CoLu in Pm-3m, cubic; r2SCAN; density 11.04 g/cm³; energy above competing phases -50 meV/atom; cohesive energy 4.74 eV/atom; states at Fermi level 0.31 per eV per atom
Lu3MgCo7Ga in R3m; r2SCAN; density 9.67 g/cm³; cohesive energy 4.45 eV/atom; states at Fermi level 0.519 per eV per atom
BeZnO2 in P4_12_12, tetragonal; r2SCAN; density 4.73 g/cm³; energy above competing phases 56 meV/atom; cohesive energy 4.96 eV/atom
Hf2Si2SbSe in P4/nmm, tetragonal; r2SCAN; density 8.97 g/cm³; energy above competing phases 28 meV/atom; cohesive energy 5.33 eV/atom; states at Fermi level 0.25 per eV per atom
GaCuSi2P4 in I-42m, tetragonal; r2SCAN; density 3.54 g/cm³; energy above competing phases 32 meV/atom; cohesive energy 4.03 eV/atom
GaCuLaCaO5 in Cm, monoclinic; r2SCAN; density 5.56 g/cm³; energy above competing phases 42 meV/atom; cohesive energy 5.50 eV/atom
Ca2HfTiO6 in R3; r2SCAN; density 5.24 g/cm³; energy above competing phases 48 meV/atom
Ir3RuSrCsSi2As2 in Pmm2, orthorhombic; r2SCAN; density 8.65 g/cm³; energy above competing phases 41 meV/atom; cohesive energy 5.25 eV/atom; states at Fermi level 0.40 per eV per atom
AlBe2Ir in F-43m, cubic; r2SCAN; density 8.58 g/cm³; cohesive energy 4.93 eV/atom; states at Fermi level 0.325 per eV per atom
NaSbN2 in I-42d, tetragonal; r2SCAN+rVV10; density 4.72 g/cm³; energy above competing phases 263 meV/atom; cohesive energy 3.36 eV/atom
GaMgAgSe3 in Cm, monoclinic; r2SCAN+rVV10; density 4.84 g/cm³; energy above competing phases 37 meV/atom; cohesive energy 3.48 eV/atom
Sn5InBeMg2Cu11Te20 in I-4, tetragonal; r2SCAN+rVV10; density 5.83 g/cm³; energy above competing phases 28 meV/atom; cohesive energy 3.33 eV/atom; states at Fermi level 0.05 per eV per atom
V15TiZn7GdO48 in P1, triclinic; r2SCAN; density 4.52 g/cm³; energy above competing phases 24 meV/atom; cohesive energy 5.56 eV/atom
MgCu2GeO4 in Pc, monoclinic; r2SCAN; density 5.06 g/cm³; energy above competing phases 177 meV/atom; cohesive energy 4.58 eV/atom
Os4ScHo in P6_3mc, hexagonal; r2SCAN; density 15.71 g/cm³; energy above competing phases 9 meV/atom; states at Fermi level 0.95 per eV per atom
La7BaSbAs5S2 in Pmma, orthorhombic; r2SCAN+rVV10; density 5.80 g/cm³; energy above competing phases 39 meV/atom; cohesive energy 5.44 eV/atom; states at Fermi level 0.19 per eV per atom
ZnMg2O3 in P4/mmm, tetragonal; r2SCAN; density 4.74 g/cm³; energy above competing phases 31 meV/atom; cohesive energy 4.73 eV/atom
Sn3Sr2Ba2O10 in Cmce, orthorhombic; r2SCAN+rVV10; density 6.60 g/cm³; energy above competing phases 1 meV/atom; cohesive energy 5.40 eV/atom
Ni8LiSi8Te8 in R-3m, rhombohedral; r2SCAN; density 6.17 g/cm³; energy above competing phases 99 meV/atom; cohesive energy 4.05 eV/atom; states at Fermi level 0.54 per eV per atom
Mn3Li4Si2 in Pm, monoclinic; PBEsol; density 3.35 g/cm³; energy above competing phases 384 meV/atom; states at Fermi level 0.83 per eV per atom
In2NaKF6 in Pc, monoclinic; r2SCAN+rVV10; density 4.34 g/cm³; energy above competing phases 33 meV/atom; cohesive energy 4.02 eV/atom
Au2NbTaTi2N2 in P2_1/m, monoclinic; r2SCAN; density 11.72 g/cm³; energy above competing phases 67 meV/atom; cohesive energy 5.99 eV/atom; states at Fermi level 0.71 per eV per atom
ScKTeS in R3m, rhombohedral; r2SCAN+rVV10; density 3.74 g/cm³; cohesive energy 4.39 eV/atom
LiNa7 in Fm-3m, cubic; r2SCAN; density 0.99 g/cm³; energy above competing phases 17 meV/atom; cohesive energy 1.12 eV/atom; states at Fermi level 0.46 per eV per atom